DFT results

## HfZrPt (P4/mmm)
r2SCAN meta-GGA results
interband ε2 (3 eV): 16
interband ε2 (5 eV): 14

## ScRh6GeP3 (P-6)
r2SCAN meta-GGA results
interband ε2 (0.5 eV): 56
interband ε2 (0.75 eV): 33
interband ε2 (1 eV): 26
interband ε2 (1.25 eV): 27
interband ε2 (1.5 eV): 24
interband ε2 (2 eV): 22

## Ba2MgAg4Al3 (P-4m2)
r2SCAN meta-GGA results
interband ε2 (0.5 eV): 64
interband ε2 (0.75 eV): 44
interband ε2 (1 eV): 36
interband ε2 (1.25 eV): 28
interband ε2 (1.5 eV): 23
interband ε2 (2 eV): 14

## CaAg4Sn12 (Im-3)
r2SCAN meta-GGA results
interband ε2 (0.5 eV): 125
interband ε2 (0.75 eV): 102
interband ε2 (1 eV): 69
interband ε2 (1.25 eV): 61
interband ε2 (1.5 eV): 45
interband ε2 (2 eV): 23

## LaZnSnH (P4/nmm)
r2SCAN meta-GGA results
interband ε2 (0.5 eV): 26
interband ε2 (0.75 eV): 24
interband ε2 (1 eV): 29
interband ε2 (1.25 eV): 20
interband ε2 (1.5 eV): 23
interband ε2 (2 eV): 21

## Y2MgRh4As3 (P-4m2)
r2SCAN meta-GGA results
interband ε2 (3 eV): 13
interband ε2 (5 eV): 7.1

## Nb5Mo4Al (P4/mmm)
r2SCAN meta-GGA results
interband ε2 (3 eV): 21
interband ε2 (5 eV): 18

## InSn2 (C2/m)
r2SCAN meta-GGA results
interband ε2 (3 eV): 6.7
interband ε2 (5 eV): 1.2

## Na2Tl (C2221)
r2SCAN meta-GGA results
interband ε2 (3 eV): 5.3
interband ε2 (5 eV): 1.1

## LaAg4Ga8 (I4/mmm)
r2SCAN meta-GGA results
interband ε2 (0.5 eV): 129
interband ε2 (0.75 eV): 78
interband ε2 (1 eV): 73
interband ε2 (1.25 eV): 52
interband ε2 (1.5 eV): 40
interband ε2 (2 eV): 25

## ZrNb5C4 (C2/m)
r2SCAN meta-GGA results
interband ε2 (3 eV): 16
interband ε2 (5 eV): 12

## La2Pt4AsP3 (P-4m2)
r2SCAN meta-GGA results
interband ε2 (3 eV): 13
interband ε2 (5 eV): 8.4

## RbTe2O6 (Fd-3m)
r2SCAN meta-GGA results
interband ε2 (3 eV): 0.11
interband ε2 (5 eV): 2.0

## Mg6MnCrO8 (P4/mmm)
r2SCAN+U results
interband ε2 (0.5 eV): 1.4
interband ε2 (0.75 eV): 2.4
interband ε2 (1 eV): 1.9
interband ε2 (1.25 eV): 0.74
interband ε2 (1.5 eV): 0.36
interband ε2 (2 eV): 0.18

## UMnAl2 (Cmcm)
r2SCAN meta-GGA results
interband ε2 (3 eV): 17
interband ε2 (5 eV): 9.7

## LaPd2Sn2 (P21/m)
r2SCAN meta-GGA results
interband ε2 (3 eV): 9.2
interband ε2 (5 eV): 7.6

## MgIr2Si (P4/mmm)
r2SCAN meta-GGA results
interband ε2 (0.5 eV): 41
interband ε2 (0.75 eV): 27
interband ε2 (1 eV): 20
interband ε2 (1.25 eV): 15
interband ε2 (1.5 eV): 12
interband ε2 (2 eV): 11

## Hf6CuZn5 (Immm)
r2SCAN meta-GGA results
interband ε2 (0.5 eV): 12
interband ε2 (0.75 eV): 29
interband ε2 (1 eV): 30
interband ε2 (1.25 eV): 28
interband ε2 (1.5 eV): 30
interband ε2 (2 eV): 24

## Y2Ir3PdGe4 (P-4m2)
r2SCAN meta-GGA results
interband ε2 (3 eV): 9.1
interband ε2 (5 eV): 7.4

## Sr2RhZn3 (Pmm2)
r2SCAN meta-GGA results
interband ε2 (3 eV): 6.3
interband ε2 (5 eV): 2.5

## TiMnCo (Imma)
r2SCAN meta-GGA results
interband ε2 (0.5 eV): 61
interband ε2 (0.75 eV): 55
interband ε2 (1 eV): 36
interband ε2 (1.25 eV): 30
interband ε2 (1.5 eV): 31
interband ε2 (2 eV): 29

## DyMgIn (P-62m)
r2SCAN meta-GGA results
interband ε2 (3 eV): 13
interband ε2 (5 eV): 7.2

## HfTi3Sb2 (I4mm)
r2SCAN meta-GGA results
interband ε2 (0.5 eV): 39
interband ε2 (0.75 eV): 40
interband ε2 (1 eV): 37
interband ε2 (1.25 eV): 30
interband ε2 (1.5 eV): 25
interband ε2 (2 eV): 14

## Pd3Be (Cmcm)
r2SCAN meta-GGA results
interband ε2 (3 eV): 11
interband ε2 (5 eV): 4.9